Computed values

Calculations on bromine incorporated on the oxygen sublattice in monoclinic HfO₂ (charge +2, spin 1/2, on the O site with 3 Hf at a mean 2.08 Å, about C1 symmetry, nucleus: Br with 2 O at 2.34 to 2.55 Å and 4 Hf at 2.52 to 3.00 Å, part of the defect, 2.34 Å from the atom with the most spin) with r²SCAN on HSE06 geometries (remark: this charge is never the stable one) yield a quadrupole coupling constant C_Q of ⁷⁹Br of 225 MHz and a Voronoi spin population of the atom of 0.287 electrons.
With HSE06-D3(BJ)//r²SCAN+rVV10 with a ωB97M-V cluster correction, we obtain for the reaction Si-O-H* + SiH3(NiPr2) → Si-O-SiH3* + HNiPr2 (next cycle's ligand exchange; following O-H* + SiCl4 → O-SiCl3* + HCl and then O-SiCl3* + H2O → O-SiCl2(OH)* + HCl and then O-SiCl2(OH)* + H2O → O-SiCl(OH)2* + HCl and then O-SiCl(OH)2* + H2O → O-Si(OH)3* + HCl; the grafted Si is bonded to one O of the surface) on OH-terminated α-cristobalite SiO₂(101) with 4.9 OH nm⁻² as single silanols (1.63 nm² surface cell) (remark: r2SCAN+rVV10 missed its lab check on barriers; a higher saddle may lie on the way; a lower path may exist; the by-product is still bonded; the saddle covers only part of the step) a reverse activation energy relative to the adsorbed products of 0.22 eV.
Calculations on the reaction RuCl2(CO)3* → RuCl2(CO)2* + CO* on Ru(0001) precovered with 13.8 Al per nm² (1.02 nm² cell) with RPBE//rev-vdW-DF2 (remark: an adsorbed state may be short-lived; it may split as it lands; the surface itself rearranges; only an estimate, as no saddle converged) yield a forward barrier E_a,fwd, referenced to the adsorbed reactant of 1.07 eV.
With RPBE, we obtain for In at the Σ5 (001) twist GB in bcc Mo (1 solute atom per 0.99 nm²) (remark: the same calculation in r2SCAN missed its lab check) a minimum segregation energy over all sites, relative to a substitutional site in bulk Mo (negative if bound) of -0.73 eV.